second intermediate in the aqueous oxidation of the Ge-S bond of GeH2(OH)-SGeH3 (a cluster model of GeS2) by Br2, 3 further explicit waters, etchant at 1 mol/L, multistep oxidation; at this point: with the bond broken and a new group on the center by B3LYP-D4/C-PCM => Ge-S distance (bond to the leaving group) 4.370 Å
the intermediate in the aqueous cleavage of the Ge-S bond of GeH2(OH)-SGeH3 (a cluster model of GeS2) by water, 3 further explicit waters, in pure water, associative path; at this point: adduct by B3LYP-D4/C-PCM => Ge-S distance (bond to the leaving group) 2.565 Å
second activated complex formed as HF splits the germanium–sulfur bond of GeH<sub>2</sub>(OH)-SGeH<sub>3</sub> (a cluster mimicking GeS<sub>2</sub>) in aqueous solution, 3 further explicit waters, etchant at 1 mol/L, associative path; at this point: Ge-S breaks and H transfer by B3LYP-D4/C-PCM => Ge-S distance (bond to the leaving group) 3.011 Å, magnitude of the imaginary frequency 990 cm-1
transition state in the aqueous cleavage of the Ge-S bond of GeH2(OH)-SGeH3 (a cluster model of GeS2) by H3PO4, 3 further explicit waters, etchant at 1 mol/L, direct path with no adduct; at this point: Ge-O forms, Ge-S breaks and 2 H transfers by B3LYP-D4/C-PCM => Ge-S distance (bond to the leaving group) 2.769 Å, magnitude of the imaginary frequency 987 cm-1, Ge-O distance (forming bond) 1.931 Å, angle between the forming bond and the bond to the leaving group 173 degrees
first transition state in the aqueous cleavage of the Ge-S bond of Ge(OH)3-SGeH3 (a cluster model of sulfur-passivated germanium) by H3PO4, 3 further explicit waters, etchant at 1 mol/L, associative path; at this point: Ge-O forms and H transfer by B3LYP-D4/C-PCM => Ge-S distance (bond to the leaving group) 2.207 Å, magnitude of the imaginary frequency 55 cm-1, Ge-O distance (forming bond) 2.616 Å, angle between the forming bond and the bond to the leaving group 89 degrees
first transition state in the aqueous cleavage of the Ge-S bond of Ge(OH)3-SGeH3 (a cluster model of sulfur-passivated germanium) by water, 3 further explicit waters, in pure water, associative path; at this point: Ge-O forms and 2 H transfers by B3LYP-D4/C-PCM => Ge-S distance (bond to the leaving group) 2.278 Å, magnitude of the imaginary frequency 626 cm-1, Ge-O distance (forming bond) 1.950 Å, angle between the forming bond and the bond to the leaving group 89 degrees